First-principles data

According to r2SCAN+D3(BJ), AsOF (P-1) (at 8 GPa) (remark: doubtful; without LO-TO splitting) has a highest optical phonon frequency at Γ of 707 cm-1.
According to DFT-PBEsol, rock-salt MgSe (Fm-3m) (+4.5% biaxial strain in the (110) plane) (remark: without LO-TO splitting) has a highest optical phonon frequency at Γ of 172 cm-1.
At the DFT-PBEsol level, Ga5In3Sb8 (P3m1) (remark: without LO-TO splitting) shows a highest optical phonon frequency at Γ of 211 cm-1.
At the DFT-PBEsol level, Rb2SeCl4IBr (I4mm) (shear strain of +0.75% between the [100] and [001] directions) (remark: without LO-TO splitting) shows a highest optical phonon frequency at Γ of 264 cm-1.
At the DFT-PBEsol level, Ag4CaP2 (Cmmm) ((001) biaxial strain, ε = -0.8%) (remark: without LO-TO splitting) shows a highest optical phonon frequency at Γ of 407 cm-1.
According to PET-MAD-S 1.6 (machine-learned potential), Ag2Hf (P6/mmm) (remark: without LO-TO splitting) has a highest optical phonon frequency at Γ of 184 cm-1.
At the DFT-PBEsol level, Mg3Sn3S5Te (P3m1) (remark: without LO-TO splitting) shows a highest optical phonon frequency at Γ of 357 cm-1.
According to DFT (LDA), CuAu-ordered AlCuSe2 (-1.6% uniaxial deformation along [110]) (remark: without LO-TO splitting) has a highest optical phonon frequency at Γ of 381 cm-1.
At the PET-OMat-S (machine-learned potential) level, GaMoTa (I4mm) (remark: without LO-TO splitting) shows a highest optical phonon frequency at Γ of 220 cm-1.
According to DFT-r2SCAN, SnHgCuLiS4 (I-4) (remark: without LO-TO splitting) has a highest optical phonon frequency at Γ of 376 cm-1.
At the DFT-PBEsol level, ZnAg3La (Cm) (remark: without LO-TO splitting) shows a highest optical phonon frequency at Γ of 218 cm-1.
According to MACE-MPA-0 (machine-learned potential), Mn6GaSn2Si3 (Cmmm) (at 8 GPa) (remark: doubtful: it relaxed to a cell whose proportions differ from the given one's by over 8%; without LO-TO splitting) has a highest optical phonon frequency at Γ of 315 cm-1.
According to SevenNet-l3i5 (machine-learned potential), Al3MoTi4 (P4/mmm) (remark: without LO-TO splitting) has a highest optical phonon frequency at Γ of 339 cm-1.
At the DFT-HSE06 level, Pb4Se2STe (Cm) (+2% uniaxial strain along [001], other dimensions held) (remark: without LO-TO splitting) shows a highest optical phonon frequency at Γ of 171 cm-1.
According to DFT-r2SCAN, Al2Sr3As4 (C2/c) ((100) biaxial strain, ε = +1.5%) (remark: without LO-TO splitting) has a highest optical phonon frequency at Γ of 340 cm-1.
At the DFT-PBEsol level, NiRu5 (P-6m2) (uniaxial [1-100] strain of +3.6%, laterally clamped) (remark: without LO-TO splitting) shows a highest optical phonon frequency at Γ of 262 cm-1.